Computed values

Q: What does SevenNet-0 (machine-learned potential) give for Ga5N4P in I-4m2, no. 119?
A: The volume is 13.4 Å³/atom.

Task: estimate the SevenNet-0 (machine-learned potential) result for Sn2GeC in I-42d, no. 122.
Answer: lowest optical phonon at the zone centre (negative if imaginary) 60.29 cm⁻¹

Q: What does EAM (force field) give for FeNi5Al2 in I4/mmm, no. 139?
A: The volume is 12.3 Å³/atom.

Q: What does MS0 give for 2H-AgAlO2 (under biaxial strain of +2.4% in the (11-20) plane)?
A: The onset of strong absorption (10 per μm) is 3.034 eV, the reflectance at 589 nm is 20.12 %, the refractive index at 589 nm is 2.627, the extinction coefficient at 589 nm is 0.000, the refractive index at 193 nm is 0.845 and the extinction coefficient at 193 nm is 0.845.

Q: What does LAK give for Nb4Mo in R-3m, no. 166?
A: The density of states within about 0.2 eV of the Fermi level is 1.010 states/eV per atom.

Task: estimate the PET-OMAD-S (machine-learned potential) result for LaPd2Al2 in P4/nmm, no. 129 (under biaxial strain of +0.5% in the (001) plane) (remark: without LO-TO splitting).
Answer: highest zone-center phonon 294 cm-1

Q: What does PET-MAD-S 1.6 (machine-learned potential) give for In6Ag2Ga in P-3m1, no. 164?
A: The volume is 23.7 Å³/atom.

Task: estimate the HSE06+D3(BJ) result for CH3N3O2Se in P-1, no. 2.
Answer: calculated band gap 4.92 eV

Q: What does vdW-DF-cx give for Co3Pt2Cu in C2/m, no. 12 (remark: doubtful: it includes the strain energy of another functional's geometry)?
A: The formation energy is -0.02 eV/atom.

Q: What does r2SCAN-L give for RuIrCo in Pmm2?
A: The density of states within about 0.2 eV of the Fermi level is 1.260 states/eV per atom, the spin polarisation near the Fermi level is -8.15 % and the largest spin moment on one atom is 1.441 μB.

Q: What does CAM-B3LYP give for Pb2Cd4Se3Te3 in Cm, no. 8?
A: The calculated band gap is 3.62 eV.

Task: estimate the vdW-DF-cx result for Zn2InSb2 in I4/mmm, no. 139 (under biaxial strain of -1.2% in the (110) plane).
Answer: density of states within about 0.2 eV of the Fermi level 0.353 states/eV per atom, energy relative to the unstrained cell 0.663 meV/atom and mean in-plane stress, positive in tension -0.647 GPa